Simulation summary

Calculations on Y2CoNiAl4 [#38] with DFT (r2SCAN) yield an interband contribution to ε2 at 3 eV of 11 and an interband contribution to ε2 at 5 eV of 8.3.
With DFT (r2SCAN), we obtain for ThCr2Si2-type CeNi2As2 a magnetic moment per atom of 0.00 μB per atom.
With DFT (r2SCAN), we obtain for Hf3CoIn [P21/m] an electronic DOS at the Fermi energy of 0.70 per eV per atom.
With r2SCAN+rVV10, we obtain for Mn2ZrTe4 [#12] a Mn–Te nearest-neighbor distance of 2.77 Å and a Zr–Te nearest-neighbor distance of 2.87 Å.